DFT results

gas-phase reaction ZnF(OH) → ZnF + OH | PBE0-D3(BJ) | initial-state Zn-O bond length for the ligand that is lost 1.748 angstrom | total Wiberg-Mayer bond order to the leaving ligand 0.54 | relaxed force constant of the bond that breaks 386 N/m | net charge on the dissociating ligand in the undissociated reactant from Bader analysis -0.59 e | D$_e$ (frozen fragment geometries) 400 kJ mol⁻¹
gas-phase reaction ZnMe(OSiH3) → ZnMe + OSiH3 | PBE0-D3(BJ) | initial-state Zn-O bond length for the ligand that is lost 1.759 angstrom | total Wiberg-Mayer bond order to the leaving ligand 0.35 | relaxed force constant of the bond that breaks 349 N/m | net charge on the dissociating ligand in the undissociated reactant from Bader analysis -0.69 e | D$_e$ (frozen fragment geometries) 458 kJ mol⁻¹